First-principles data

formula & space group & system & method & remark & result & experiment \\
\hline
(11$\bar{2}$0)-oriented ordered Hg$_{0.5}$Zn$_{0.5}$S surface & P3m1 & 7.9 Å film & DFT-PBEsol & - & surface energy 0.26 J/m² & - \\
ScGa3In2N6 & Pm & - & RPBE & - & hole mass (harmonic mean over directions) 0.591 m_e & - \\
(100)-oriented Si$_{3}$CGe$_{2}$ surface & I$\bar{4}$m2 & 7.2 Å film & DFT (LDA) & - & surface energy 1.10 J/m² & - \\
BiSbSeTe$_{2}$ & Cm & point defect Cl$_{Se}$ (3-fold site), 1 in 6 & r2SCAN+D3(BJ) & doubtful & substitution energy -0.35 eV & - \\
PdNiGeSi & Pmn21 & (100) surface, 3.4 Å film & PET-OMat-S (machine-learned potential) & - & surface energy 1.07 J/m² & - \\
Ca$_{3}$SnSe$_{4}$ & Pmmm & - & DFT-r2SCAN & - & lattice constant a 4.216 Å; lattice constant b 5.977 Å; lattice constant c 8.467 Å & - \\
ScCd$_{3}$ & P6$_{3}$/mmc & - & DFT-r2SCAN & - & lattice constant a 6.351 Å; lattice constant c 4.843 Å & a = 6.33 Å (Ni3Sn type) \\
In$_{3}$GaAsP$_{3}$ & Pm & - & MACE-MPA-0+D3(BJ) (machine-learned potential) & - & bulk modulus 70 GPa & - \\